DFT results

formula; symmetry; case; functional; largest single-site spin moment (m_max) [μB]
NiFeCu2O4; P2/c, no. 13; -; r²SCAN; 4.020
MnHf5Sb2; I4/mcm, no. 140; -; GGA-PBE; 1.150
NiCrTi2O6; R3, no. 146; -; r²SCAN; 3.190
Mn7Ca2F18; P-1, no. 2; -; PBE+U; 4.680
In2MnSnTe4; I-42m; +0.8% biaxial strain in the (001) plane; GGA-PBE; 3.950
CrTi2MgO6; P1, no. 1; -; r²SCAN; 3.550
YHgCr3O8; P63mc; -; r²SCAN; 2.480
SnBi2MnO6; Cm, no. 8; -; HSE; 4.046